[r2SCAN+rVV10] pyrrole adsorbed on a free monolayer of MoS2, molecular adsorbate, areal density 0.72 nm⁻²: surface deformation energy = 0.00 eV, molecular deformation energy on adsorption = 0.00 eV, adsorbate-surface interaction energy E_int at the adsorbed geometry = -0.49 eV, change in nonlocal dispersion energy on adsorption = -0.29 eV
[r2SCAN+rVV10] MeSH adsorbed on Si0.5Ge0.5(100)-(2×1), with one H on each dimer atom, molecular adsorbate, areal density 0.82 nm⁻² (remark: one random arrangement of the alloy): surface deformation energy = 0.00 eV, molecular deformation energy on adsorption = 0.00 eV, adsorbate-surface interaction energy E_int at the adsorbed geometry = -0.23 eV, change in nonlocal dispersion energy on adsorption = -0.17 eV, ΔZPE_ads = 0.02 eV, top harmonic vibrational wavenumber of the adsorbate = 3130 cm^-1
[r2SCAN+rVV10] HfCp2Cl2 adsorbed on amorphous Si3N4 with 4.3 NH2 and 4.3 NH per nm², coverage 0.86 per nm², intact (remark: one small patch, and a learned potential made the glass; the surface is metastable, as it has a lower form): surface deformation energy = 0.10 eV, molecular deformation energy on adsorption = 0.03 eV, adsorbate-surface interaction energy E_int at the adsorbed geometry = -1.04 eV, change in nonlocal dispersion energy on adsorption = -0.52 eV
[r2SCAN+rVV10] Co(CO)3(NO) adsorbed on bare C54-TiSi2(001), coverage 0.64 per nm², intact (remark: partly dissociated, with a bond stretched by over 18%; the thin slab distorts; the surface is metastable, as it has a lower form; at best metastable, as a reacted form is lower in r2SCAN+rVV10): surface deformation energy = 0.68 eV, molecular deformation energy on adsorption = 5.11 eV, adsorbate-surface interaction energy E_int at the adsorbed geometry = -10.09 eV, change in nonlocal dispersion energy on adsorption = -0.60 eV
[r2SCAN+rVV10] AlMe2Cl adsorbed on bare hexagonal La2O3(0001), coverage 0.83 per nm², intact: surface deformation energy = 0.33 eV, molecular deformation energy on adsorption = 0.53 eV, adsorbate-surface interaction energy E_int at the adsorbed geometry = -3.73 eV, change in nonlocal dispersion energy on adsorption = -0.40 eV
[r2SCAN+rVV10] W(CO)6 adsorbed on TiN(111), with a full layer of O in the places of the next N, coverage 1.08 per nm², intact (remark: an idealized termination): surface deformation energy = 0.00 eV, molecular deformation energy on adsorption = 0.02 eV, adsorbate-surface interaction energy E_int at the adsorbed geometry = -0.48 eV, change in nonlocal dispersion energy on adsorption = -0.41 eV
[r2SCAN+rVV10] C2H6 on hydroxylated monoclinic ZrO2(-111) with 4.5 bridging OH per nm², molecular adsorbate, areal density 0.75 nm⁻²: surface deformation energy = 0.01 eV, molecular deformation energy on adsorption = 0.01 eV, adsorbate-surface interaction energy E_int at the adsorbed geometry = -0.40 eV, change in nonlocal dispersion energy on adsorption = -0.23 eV
[r2SCAN+rVV10] 2,2,6,6-tetramethyl-3,5-heptanedione (enol) adsorbed on hydroxylated monoclinic HfO2(-111), with 2.3 terminal OH and 2.3 bridging OH per nm², molecular adsorbate, areal density 0.57 nm⁻² (remark: at best metastable, as a reacted form is lower in r2SCAN+rVV10): surface deformation energy = 0.27 eV, molecular deformation energy on adsorption = 0.16 eV, adsorbate-surface interaction energy E_int at the adsorbed geometry = -2.18 eV, change in nonlocal dispersion energy on adsorption = -0.76 eV
[r2SCAN+rVV10] CoCp2 adsorbed on α-cristobalite SiO2(101) with 4.9 Si-CH3 per nm², coverage 0.61 per nm², intact: surface deformation energy = 0.04 eV, molecular deformation energy on adsorption = 0.01 eV, adsorbate-surface interaction energy E_int at the adsorbed geometry = -0.58 eV, change in nonlocal dispersion energy on adsorption = -0.40 eV
[r2SCAN+rVV10] MeOH adsorbed on bare Cu2O(111), coverage 0.81 per nm², intact: surface deformation energy = 0.41 eV, molecular deformation energy on adsorption = 0.04 eV, adsorbate-surface interaction energy E_int at the adsorbed geometry = -1.66 eV, change in nonlocal dispersion energy on adsorption = -0.19 eV, ΔZPE_ads = 0.07 eV, top harmonic vibrational wavenumber of the adsorbate = 3351 cm^-1
[r2SCAN+rVV10] SiH4 adsorbed on the W(110)(2×1)-O surface with O in threefold hollows at 1/2 ML, molecular adsorbate, areal density 0.88 nm⁻² (remark: at best metastable, as a reacted form is lower in r2SCAN+rVV10): surface deformation energy = 0.10 eV, molecular deformation energy on adsorption = 0.08 eV, adsorbate-surface interaction energy E_int at the adsorbed geometry = -0.58 eV, change in nonlocal dispersion energy on adsorption = -0.24 eV, ΔZPE_ads = 0.03 eV, top harmonic vibrational wavenumber of the adsorbate = 2288 cm^-1
[r2SCAN+rVV10] SiH4 adsorbed on Co(0001) precovered with 1 ML H in fcc hollows, molecular adsorbate, areal density 1.19 nm⁻²: surface deformation energy = 0.00 eV, molecular deformation energy on adsorption = 0.00 eV, adsorbate-surface interaction energy E_int at the adsorbed geometry = -0.21 eV, change in nonlocal dispersion energy on adsorption = -0.15 eV, ΔZPE_ads = 0.02 eV, top harmonic vibrational wavenumber of the adsorbate = 2234 cm^-1
[r2SCAN+rVV10] HCl on GaAs(100)(2×2) terminated by As dimers carrying one H per dimer, molecular adsorbate, areal density 0.78 nm⁻²: surface deformation energy = 0.01 eV, molecular deformation energy on adsorption = 0.01 eV, adsorbate-surface interaction energy E_int at the adsorbed geometry = -0.35 eV, change in nonlocal dispersion energy on adsorption = -0.13 eV, ΔZPE_ads = 0.03 eV, top harmonic vibrational wavenumber of the adsorbate = 2501 cm^-1
[r2SCAN+rVV10] EtOH adsorbed on Si(100)-(2×1), with one Cl on each dimer atom, molecular adsorbate, areal density 0.85 nm⁻²: surface deformation energy = 0.00 eV, molecular deformation energy on adsorption = 0.00 eV, adsorbate-surface interaction energy E_int at the adsorbed geometry = -0.25 eV, change in nonlocal dispersion energy on adsorption = -0.15 eV
[r2SCAN+rVV10] CO2/MgO(100), clean surface, molecular adsorbate, areal density 0.71 nm⁻²: surface deformation energy = 0.73 eV, molecular deformation energy on adsorption = 2.07 eV, adsorbate-surface interaction energy E_int at the adsorbed geometry = -3.60 eV, change in nonlocal dispersion energy on adsorption = -0.18 eV, ΔZPE_ads = 0.06 eV, top harmonic vibrational wavenumber of the adsorbate = 1739 cm^-1
[r2SCAN+rVV10] SiH(NMe2)3 adsorbed on bare Cu(111), molecular adsorbate, areal density 1.14 nm⁻²: surface deformation energy = 0.02 eV, molecular deformation energy on adsorption = 0.21 eV, adsorbate-surface interaction energy E_int at the adsorbed geometry = -1.35 eV, change in nonlocal dispersion energy on adsorption = -0.72 eV
[r2SCAN+rVV10] N2(ads) on a-Al2O3, OH site density 7.2 /nm², molecular adsorbate, areal density 0.90 nm⁻² (remark: one small patch, and a learned potential made the glass; the surface is metastable, as it has a lower form): surface deformation energy = 0.05 eV, molecular deformation energy on adsorption = 0.00 eV, adsorbate-surface interaction energy E_int at the adsorbed geometry = -0.27 eV, change in nonlocal dispersion energy on adsorption = -0.10 eV, ΔZPE_ads = 0.04 eV, top harmonic vibrational wavenumber of the adsorbate = 2435 cm^-1
[r2SCAN+rVV10] MoF6 on clean Ta-terminated θ-TaN(0001), molecular adsorbate, areal density 1.12 nm⁻² (remark: partly dissociated, with a bond stretched by over 18%; the surface is metastable, as it has a lower form; at best metastable, as a reacted form is lower in r2SCAN+rVV10): surface deformation energy = 0.39 eV, molecular deformation energy on adsorption = 5.33 eV, adsorbate-surface interaction energy E_int at the adsorbed geometry = -9.95 eV, change in nonlocal dispersion energy on adsorption = -0.46 eV
[r2SCAN+rVV10] aniline adsorbed on fluorinated bixbyite Y2O3(111), with 3.1 bridging F per nm², molecular adsorbate, areal density 0.52 nm⁻²: surface deformation energy = 0.17 eV, molecular deformation energy on adsorption = 0.02 eV, adsorbate-surface interaction energy E_int at the adsorbed geometry = -1.97 eV, change in nonlocal dispersion energy on adsorption = -0.48 eV
[r2SCAN+rVV10] H2O adsorbed on the clean Nb(110) surface, molecular adsorbate, areal density 0.81 nm⁻² (remark: at best metastable, as a reacted form is lower in r2SCAN+rVV10): surface deformation energy = 0.08 eV, molecular deformation energy on adsorption = 0.04 eV, adsorbate-surface interaction energy E_int at the adsorbed geometry = -0.97 eV, change in nonlocal dispersion energy on adsorption = -0.15 eV, ΔZPE_ads = 0.07 eV, top harmonic vibrational wavenumber of the adsorbate = 3692 cm^-1
[r2SCAN+rVV10] BH3 on clean anatase TiO2(101), molecular adsorbate, areal density 0.86 nm⁻²: surface deformation energy = 0.42 eV, molecular deformation energy on adsorption = 1.12 eV, adsorbate-surface interaction energy E_int at the adsorbed geometry = -3.12 eV, change in nonlocal dispersion energy on adsorption = -0.14 eV, ΔZPE_ads = 0.15 eV, top harmonic vibrational wavenumber of the adsorbate = 2556 cm^-1
[r2SCAN+rVV10] CO adsorbed on bare Ir(111), coverage 0.98 per nm², intact: surface deformation energy = 0.28 eV, molecular deformation energy on adsorption = 0.03 eV, adsorbate-surface interaction energy E_int at the adsorbed geometry = -2.61 eV, change in nonlocal dispersion energy on adsorption = -0.15 eV, ΔZPE_ads = 0.09 eV, top harmonic vibrational wavenumber of the adsorbate = 2069 cm^-1
[r2SCAN+rVV10] HBr adsorbed on fluorinated rutile SnO2(110), with 4.7 terminal F and 4.7 bridging F per nm², coverage 0.78 per nm², intact: surface deformation energy = 0.02 eV, molecular deformation energy on adsorption = 0.00 eV, adsorbate-surface interaction energy E_int at the adsorbed geometry = -0.36 eV, change in nonlocal dispersion energy on adsorption = -0.14 eV, ΔZPE_ads = 0.03 eV, top harmonic vibrational wavenumber of the adsorbate = 2511 cm^-1
[r2SCAN+rVV10] MeNH2 adsorbed on bare NiAl(110), molecular adsorbate, areal density 1.08 nm⁻²: surface deformation energy = 0.09 eV, molecular deformation energy on adsorption = 0.02 eV, adsorbate-surface interaction energy E_int at the adsorbed geometry = -1.29 eV, change in nonlocal dispersion energy on adsorption = -0.21 eV